First-principles data

We ran r2SCAN+rVV10 with HSE06 band edges on a vertical platinum diselenide/arsenene heterostructure of monolayers (remark: this method failed a lab check: barrier for holes) and found that its VBO (arsenene − PtSe2) is 0.043 eV.

We ran r2SCAN+rVV10 with HSE06 band edges on WSTe on GaSe (remark: this method failed a lab check: barrier for holes) and found that its VBO (GaSe − WSTe) is -1.667 eV.

We ran r2SCAN+rVV10 with HSE06 band edges on HfS2 on SnSe (remark: unreliable, as it has next to no gap; this method failed a lab check: barrier for holes) and found that its VBO (SnSe − HfS2) is 1.663 eV.

We ran r2SCAN+rVV10 with HSE06 band edges on a vertical zirconium disulfide/platinum diselenide heterostructure of monolayers (remark: this method failed a lab check: barrier for holes) and found that its VBO (PtSe2 − ZrS2) is 1.060 eV.

We ran r2SCAN+rVV10 with HSE06 band edges on a vertical molybdenum disulfide/hafnium diselenide heterostructure of monolayers (remark: this method failed a lab check: barrier for holes) and found that its VBO (HfSe2 − MoS2) is 0.364 eV.

When a vertical palladium diselenide/titanium nitride bromide heterostructure of monolayers is calculated with r2SCAN+rVV10 with HSE06 band edges (remark: unreliable, as it has next to no gap; this method failed a lab check: barrier for holes), the VBO (TiNBr − PdSe2) is -0.863 eV.

When a vertical mercuric iodide/molybdenum disulfide heterostructure of monolayers is calculated with r2SCAN+rVV10 with HSE06 band edges (remark: this method failed a lab check: barrier for holes), the VBO (MoS2 − HgI2) is 0.216 eV.

We ran r2SCAN+rVV10 with HSE06 band edges on a vertical W0.25Mo0.75Te2/hafnium diselenide heterostructure of monolayers (remark: this method failed a lab check: barrier for holes) and found that its VBO (HfSe2 − W0.25Mo0.75Te2) is -0.797 eV.

We ran r2SCAN+rVV10 with HSE06 band edges on SnS on MoSeS (remark: this method failed a lab check: barrier for holes) and found that its VBO (MoSeS − SnS) is -1.015 eV.

We ran r2SCAN+rVV10 with HSE06 band edges on HfSeS on Mo0.75W0.25Te2 (remark: this method failed a lab check: barrier for holes) and found that its VBO (Mo0.75W0.25Te2 − HfSeS) is 1.063 eV.

We ran r2SCAN+rVV10 with HSE06 band edges on SnS2 on PtS2 (remark: this method failed a lab check: barrier for holes) and found that its VBO (PtS2 − SnS2) is 0.504 eV.

When BiOBr on Sb2Te2Se is calculated with r2SCAN+rVV10 with HSE06 band edges (remark: this method failed a lab check: barrier for holes), the VBO (Sb2Te2Se − BiOBr) is 2.726 eV.

We ran r2SCAN+rVV10 with HSE06 band edges on a vertical WTeSe/W0.5Mo0.5Te2 heterostructure of monolayers (remark: this method failed a lab check: barrier for holes) and found that its VBO (W0.5Mo0.5Te2 − WTeSe) is 0.438 eV.

We ran r2SCAN+rVV10 with HSE06 band edges on a vertical molybdenum trioxide/molybdenum diselenide heterostructure of monolayers (remark: unreliable, as it has next to no gap; this method failed a lab check: barrier for holes) and found that its VBO (MoSe2 − MoO3) is 2.789 eV.

We ran r2SCAN+rVV10 with HSE06 band edges on arsenene on GaSe (remark: this method failed a lab check: barrier for holes) and found that its VBO (GaSe − arsenene) is -0.670 eV.

We ran r2SCAN+rVV10 with HSE06 band edges on PtTe2 on Mo0.75W0.25S2 (remark: this method failed a lab check: barrier for holes) and found that its VBO (Mo0.75W0.25S2 − PtTe2) is -1.502 eV.